{"compound": "Co4AlSi3", "space_group": "Im-3m", "method": "LDA (VWN)", "remark": "doubtful: it includes the strain energy of another functional's geometry", "energy of mixing from CoSi and CoAl in the Pm-3m structure [meV/atom]": -39.35}